Simulation summary

rhombohedral Al3B2As5 (space group #160), biaxial ε_∥ = +2.4%, (10-10) plane by r²SCANh -> theoretical lowest direct bandgap 1.158 eV, E(ε) − E(0) 13.91 meV/atom, mean biaxial stress (tension positive) 4.708 GPa
HgTe (space group P3221), +2% biaxial strain in the (11-20) plane by DD-r²SCANH -> theoretical lowest direct bandgap 1.744 eV [lab value: unstrained HgTe (zincblende, F-43m): band gap = 0.0 eV (298 K, zero-gap, direct)]
monoclinic Sn3S4Se2 (space group #12), under uniaxial strain of -1.5% in the [010] direction by DFT (LDA) -> theoretical lowest direct bandgap 1.024 eV
2H delafossite copper aluminum oxide, biaxial ε_∥ = +2%, (11-20) plane by DFT (LDA) -> theoretical lowest direct bandgap 2.419 eV
rhombohedral ordered Mg0.5Zn0.5Se0.5Te0.5 (space group #160), (0001) plane strained biaxially by +1.6%, remaining dimensions unchanged by DFT-PBEsol -> theoretical lowest direct bandgap 1.449 eV
LiIrSe2 (space group R-3m), +1.5% biaxial strain in the (11-20) plane by mTASK -> theoretical lowest direct bandgap 1.692 eV
orthorhombic ordered Mg0.4Cd0.6S (space group #44), biaxial ε_∥ = +1%, (100) plane by DFT-PBEsol -> theoretical lowest direct bandgap 1.564 eV
trigonal Ga2AlP2As (space group #156), biaxial ε_∥ = +3.6%, (0001) plane by DSH -> theoretical lowest direct bandgap 1.728 eV
orthorhombic Mg3Te2Se (space group #71) by HLE17 -> theoretical lowest direct bandgap 1.089 eV
PbZn3TeSe3 (space group Pm) by DFT-HSE06 -> theoretical lowest direct bandgap 2.331 eV
tetragonal scheelite bismuth vanadate, (001) plane strained biaxially by +2%, remaining dimensions unchanged by GW (G0W0@PBEsol) -> theoretical lowest direct bandgap 3.668 eV
trigonal ordered Sc0.25Al0.75N (space group #156), biaxial ε_∥ = +0.5%, (0001) plane by DFT-HSE06 -> theoretical lowest direct bandgap 4.258 eV
RbAsH2 (space group Cm), on the lattice of CsAsH2 by HSE06@PBE -> theoretical lowest direct bandgap 2.287 eV
hexagonal ordered GaTe0.5S0.5 (space group #186), biaxial ε_∥ = +2.4%, (0001) plane by DSH -> theoretical lowest direct bandgap 1.720 eV
tetragonal Al6PAs5 (space group #115), pressure: 2 GPa by DFT-HSE06 -> theoretical lowest direct bandgap 2.076 eV
trigonal TlGa4AlP6 (space group #156) by DFT-HSE06 -> theoretical lowest direct bandgap 1.614 eV, direction-averaged hole mass m_h (harmonic mean) 0.305 m_0, VRH shear modulus G 49.83 GPa, VRH-averaged elastic modulus E 124.3 GPa, elastic modulus C11 155.5 GPa, elastic modulus C12 47.73 GPa